Computed values

Crystal, Symmetry, Case, Method, Density of states within about 0.2 eV of the Fermi level [states/eV per atom]
Zn3Ni2Rh, P4/mmm, "(101) surface plane, thickness t = 11.0 Å", AM05, 0.519
TcCl3, C2/m, "sheet, 1 layer", r²SCAN+D3(BJ), 0.763
ZrNb2Mo2, Cmcm, "(001) surface, 4.7 Å film", HSE06, 0.866
Al4Cu2Fe, R-3m, -, WC, 0.348